- a-HfO2 (6.7 OH/nm²), C atom (in C9H17N2Zr; bonded to 3 H and N; C-N 1.47 Å) of the adsorbed product of the step O-H* + ZrCp(NMe2)3 → O-Zr(C5H5)(NMe2)2* + HNMe2, θ = 0.84 nm⁻²: r²SCAN+rVV10 (remark: one small patch, and a learned potential made the glass; the product may have lower forms) d(C–H) 1.10 Å, height z (z = 0 at the top heavy atom of the adsorbate-free surface) -0.2 Å